Simulation summary

monoclinic Cu2AuF6 (space group C2/c) by r2SCAN meta-GGA → ΔE_hull 116 meV atom⁻¹, cohesive energy 3.29 eV atom⁻¹, mass density 5.72 g/cm³, energy of formation including the spin-orbit interaction -1.463 eV atom⁻¹
La2Cu4GaAl (space group P-3m1) by r2SCAN meta-GGA → absorptive part of the interband relative permittivity at 3 eV 7.9, absorptive part of the interband relative permittivity at 5 eV 6.5
cubic Li6CaBr8 (space group Fm-3m) by r2SCAN meta-GGA → non-SOC r2SCAN band gap 5.63 eV
MgRh3(SO4)6 (space group R3) by r2SCAN meta-GGA → Js 0.027 T, spin polarisation P(EF) -98 %
Tl3AcOs2O9 (space group P-3m1) by r2SCAN meta-GGA → magnetic moment per atom 0.00 μB per atom
NiCo3Te8 (space group R-3m) by r2SCAN+rVV10 → absorptive part of the interband relative permittivity at 3 eV 9.5, absorptive part of the interband relative permittivity at 5 eV 7.9
Li2AuSn (space group F-43m) by r2SCAN meta-GGA → number of 5d electrons per gold atom in filled states 9.7, occupied Au 5d band center relative to the Fermi level -4.94 eV, number of 5s electrons per tin atom in filled states 1.5, occupied Sn 5s band center relative to the Fermi level -7.66 eV, number of 5p electrons per tin atom in filled states 3.6, occupied Sn 5p band center relative to the Fermi level -2.74 eV
triclinic C14H13AgF6N5P (space group P-1) by r2SCAN+rVV10 → bulk modulus K 17 GPa
orthorhombic Zr2Bi (space group Cmcm) by r2SCAN meta-GGA → ⟨ε2^inter⟩ (800–2500 nm) 33
rhombohedral Sc8Ge3Te4Se (space group R-3m) by r2SCAN meta-GGA → intraband plasma frequency 3.09 eV, square root of the mean-square Fermi velocity 5.12 ×10⁵ m/s, ρλ 27.1 ×10⁻¹⁶ Ω m², minimum plasma frequency 2.70 eV, ħω_p (max) 3.26 eV, ρ × λ (best axis) 25.0 ×10⁻¹⁶ Ω m²
triclinic Ba2Pt7O18 (space group P-1) by HSE06 hybrid DFT → calculated smallest direct band-gap energy Eg,dir 0.72 eV
monoclinic K2Fe2NpO6 (space group Cm) by r2SCAN+U → splitting between the top valence band and the next same-spin band 0.04 eV
C21H17N (space group P-1) by r2SCAN+rVV10 → average net Bader charge per C atom 0.03 e, average net Bader charge per H atom 0.04 e, average net Bader charge per N atom -1.28 e
monoclinic CoGa2F9 (space group C2/m) by r2SCAN+U → average on-site plus induced spin moment μs per Co 4 μ_B
tetragonal CaSnF4 (space group P4/mmm) by r2SCAN shifted to the HSE06 gap → refractive index in the long-wavelength limit 1.73, ε_inf 2.98, index of refraction at 589 nm 1.76, static electronic birefringence 0.013, Δn(589 nm) 0.021, Abbe coefficient 28
orthorhombic ScZr2Cu3Al3 (space group Amm2) by r2SCAN meta-GGA → C44 67.2 GPa, C55 101 GPa, C66 101 GPa